compound & case & functional & remark & result \\
\hline
an O vacancy near the interface of amorphous Al2O3 on amorphous InGa3Zn2O8 & 1.9 Å into the amorphous Al2O3 from interface 1, at a site bonded to 2 Al + 1 Ga, Fermi level at the VBM of amorphous InGa3Zn2O8, against O2 molecules & HSE & one site in one model; a nearby site is lower; a lower state of another sort isn't counted; a lower structure may be missing; not checked against measurements & formation energy of the defect with charge q = +2 -1.35 eV \\
a 5-layer stack of InSe in AbbA BccB CaaC AbbA BccB stacking & sites lettered from the bottom, anions in capitals & rev-vdW-DF2 & not checked against measurements & computed E$_{gap}$ 0.52 eV \\